DFT results

Compound	Case	Theory	Remark	Ni 2p3/2 BE shift from the substrate signal [eV]
clean NiSi(010) (Pnma setting, b the shortest axis)	surface Ni atom (bonded to 4 Si, and to Cl and W of the adsorbate; 0.4 Å above the adsorbate-free surface's top heavy atom) beside reacted WCl6 (split into Cl4W (on Ni and Si) and 2 × Cl (on Si)), coverage 0.89 × 10¹⁴ cm⁻²	PBEsol ΔSCF on r2SCAN+rVV10 geometries	its lab check passed, but had no case like this; the thin slab distorts; the surface is metastable, as it has a lower form; other products may be lower	-0.67